Task: estimate the r2SCAN+rVV10 result for AsTeSe₃(113) surface (P2₁/m).
Answer: work function 4.9 eV

Task: estimate the DFT (r2SCAN) result for the (13-1) surface of Zr2Ni6Cu (C2/m) (no spin).
Answer: work function 4.1 eV

Q: What does r2SCAN+rVV10 give for CaCuAl₄(130) surface (Cmcm)?
A: The work function is 4.3 eV.

Q: What does DFT (r2SCAN) give for Li₂AgGa₂(01-18) surface (R-3m)?
A: The work function is 3.6 eV.

Task: estimate the DFT (r2SCAN) result for MoPt₃(011) surface (Pmmn).
Answer: work function 5.4 eV

Q: What does DFT (r2SCAN) give for the (211) surface of V5Ge3 (I4/mcm)?
A: The work function is 4.5 eV.

Q: What does r2SCAN+rVV10 give for SrCu₄As₂(10-17) surface (R-3m)?
A: The work function is 4.2 eV.

Task: estimate the DFT (r2SCAN) result for the (11-24) surface of HfZr (P-6m2).
Answer: work function 3.7 eV

Task: estimate the DFT (r2SCAN) result for the (01-12) surface of Fe3Ni2 (R-3m).
Answer: work function 4.1 eV

Task: estimate the DFT (r2SCAN) result for Mg₃Ir₂P₂(20-1) surface (C2/m).
Answer: work function 3.2 eV

Task: estimate the DFT (r2SCAN) result for Hf₄TaN₅(001) surface (I4/m).
Answer: work function 2.3 eV

Task: estimate the DFT (r2SCAN) result for ZrAuGa(0001) surface (P-6m2).
Answer: work function 2.9 eV